Compound  Space group  Method  Density of states at the Fermi level with spin-orbit coupling [per eV per atom]
cubic YAu4Bi  F-43m  DFT-r2SCAN  0.18
MgIr3(SO4)6  R3  DFT-r2SCAN  0.36
monoclinic La4Bi3N2  C2/m  r2SCAN+rVV10  0.42
trigonal Sr9Pb3N2  P-3m1  DFT-r2SCAN  0.38